crystal; symmetry; case; functional; result
Ag1 As2 Cs2 In1; Ibam; temperature: 300; Boltzmann equation in PET-MAD, on a structure that the potential relaxed and DFT didn't; average fractional linewidth Γ/ω at room temperature from the phonon BTE with an ML potential 25.10 %
SmRhS3; Pnma; -; r²SCAN; E_form -1.50 eV per atom
Ca1 Li2 O4; C2/m; -; r2SCAN+rVV10; E_form -1.80 eV per atom
As1 Co3 Ni4 Si13; R3; (31̄2̄4) surface plane, without spin polarization; r²SCAN; surface formation energy 1.49 J/m^2